| formula | symmetry | method | remark | lowest optical phonon at the zone centre (negative if imaginary) [cm⁻¹] |
|---|---|---|---|---|
| ordered Ga0.4Al0.6As0.6Sb0.4 | Cm | PET-OMAD-S (machine-learned potential) | - | 52.27 |
| LaNO4 | I41/amd | MACE-MPA-0 (machine-learned potential) | - | 105.7 |
| TiMoN2 | P-6m2 | PBE | - | 165.2 |
| Mo1 N2 Zr1 | P-6m2 | PET-MAD-S 1.6 (machine-learned potential) | - | 147.7 |
| cadmium germanium nitride | P3m1 | PBEsol | - | 81.95 |
| BiSb3Te6 | Pm | MACE-MPA-0+D3(BJ) (machine-learned potential) | - | 46.20 |
| C4 Hf1 Mo1 Zr2 | Cm | PET-OMAD-S (machine-learned potential) | - | 126.3 |
| IrCu3Al5 | Imm2 | PET-OMat-S (machine-learned potential) | - | 80.09 |
| CoNi4Al5 | P4/mmm | SevenNet-0 (machine-learned potential) | - | 73.89 |
| Ge1 I2 La1 Y1 | R3m | MACE-MPA-0+D3(BJ) (machine-learned potential) | - | 52.96 |
| ordered Mg0.8Cd0.2S | I-4m2 | PBEsol | - | 52.51 |
| In3GaAlP5 | Imm2 | SevenNet-0 (machine-learned potential) | - | 53.75 |
| Ge1 Si1 W1 | Cmcm | PBE | - | 122.1 |
| La2 Ni1 S4 | I4/mmm | PBE | - | 59.91 |
| Ni5 Pd1 | P2/m | PBEsol | - | 103.4 |
| Ni3 Sb2 Sn2 | C2/m | MACE-MPA-0 (machine-learned potential) | - | 87.37 |
| Bi1 Sb3 Se2 Te4 | Cm | PET-OMat-S+D3(BJ) (machine-learned potential) | - | 42.23 |
| BaTa2O6 | Pbam | SevenNet-l3i5+D3(BJ) (machine-learned potential) | - | 49.08 |
| Bi1 Ge2 Sb1 Te5 | Cm | PET-OMat-S (machine-learned potential) | - | -66.40 |
| Co1 Cu1 Ge1 Si1 | Pmc2_1 | PET-OMat-S (machine-learned potential) | - | 113.2 |
| C3 Hf2 Ti1 | P-3m1 | PBEsol | - | 126.3 |
| Cu1 F4 In1 | C2/m | PBE+U+D3(BJ) | doubtful | -26.61 |
| HfPtSSe3 | Pm | PBE+D3(BJ) | - | 71.46 |
| LiNbO3-type magnesium metasilicate | - | MACE-MPA-0 (machine-learned potential) | - | 260.5 |
| Bi4SSeTe4 | C2/m | MACE-MPA-0+D3(BJ) (machine-learned potential) | - | 40.31 |
| CoCu | R-3m | PBEsol | - | 134.1 |
| Ag1 Co1 Cu3 | Imm2 | SevenNet-l3i5 (machine-learned potential) | - | 70.52 |
| Ti2Mo5 | C2/m | MACE-MPA-0 (machine-learned potential) | - | 132.6 |
| ordered Sn0.5Si0.5C | P3m1 | PET-OMAD-S (machine-learned potential) | - | 81.24 |
| ordered InSe0.625S0.375 | Cm | PET-OMAD-S+D3(BJ) (machine-learned potential) | - | 32.60 |
| ordered PtSe0.25S1.75 | P3m1 | PBE+D3(BJ) | doubtful: it relaxed to a cell whose proportions differ from the given one's by over 8% | 116.6 |
| Na1 Sb1 Se1 Te1 | R3m | PBEsol | - | 82.51 |